Calculated properties

The band of the Si-O stretch of OH bonded to Si (mixed with the bend of OH bonded to Si; motion of the slab's own bonds; 6 modes per cell) at the reacting site before the step O-SiMe3* + Si2Cl6 → O-Si(SiCl3)Cl2* + SiMe3Cl (earlier: SiMe3(NMe2) binds at O-H and loses NMe2 as HNMe2; SiCl3 = trichlorosilyl) on α-cristobalite SiO2(101) with 4.9 single silanols per nm² (1.6 nm² cell) was studied in rev-vdW-DF2, where its mean length of the stretching bonds equals 1.645 Å.

Potassium incorporated on the aluminum sublattice (KAl) in aluminium nitride (charge -1, spin 1/2, about Cs symmetry, nucleus: N with 4 Al at 1.86 to 1.90 Å, 2.73 Å from the atom with the most spin, mean of 2 alike) was studied in PBEsol on HSE06 geometries, where its isotropic ¹⁴N hyperfine coupling a equals 2.81 MHz, its axial ¹⁴N hyperfine coupling b (A∥ = a + 2b) equals 2.86 MHz, its quadrupole coupling eQVzz/h of ¹⁴N equals -0.21 MHz and its net spin on the atom (in its Voronoi cell) equals 0.051 electrons.